DFT results

With HSE06 hybrid DFT, we obtain for Ge3Te (#123) (remark: doubtful: it includes the strain energy of another functional's geometry) a formation energy of 0.3 eV atom⁻¹. With DFT-LDA, we obtain for CuGeBi (#216) a formation energy of 0.2 eV atom⁻¹. Calculations on YScSb2 (#166) with r2SCAN meta-GGA yield a formation energy of -1.3 eV atom⁻¹. With DFT (PBEsol), we obtain for Mg4SeTe3 (#121) a formation energy of -0.9 eV atom⁻¹. Calculations on NaO3 (#4) with DFT (PBEsol) yield a formation energy of -0.6 eV atom⁻¹. Calculations on Pd3In2S2 (R-3m) with vdW-DF3-opt1 (remark: doubtful: it includes the strain energy of another functional's geometry) yield a formation energy of -0.5 eV atom⁻¹. Calculations on Ge5C3 (#121) with PET-OMat-S+D3(BJ) (machine-learned potential) yield a formation energy of 0.5 eV atom⁻¹. Calculations on MnFeTe2 (#115) with HSE06 hybrid DFT (remark: doubtful: it includes the strain energy of another functional's geometry) yield a formation energy of -0.1 eV atom⁻¹. With DFT (PBEsol), we obtain for KF3 (#166) a formation energy of -1.5 eV atom⁻¹. Calculations on YLaInSn (#216) with BEEF-vdW yield a formation energy of -0.5 eV atom⁻¹. With DFT (PBEsol), we obtain for ZrTi2Ag (#123) a formation energy of 0.0 eV atom⁻¹. With HSE06 hybrid DFT, we obtain for CdBr3 (#5) a formation energy of -0.8 eV atom⁻¹.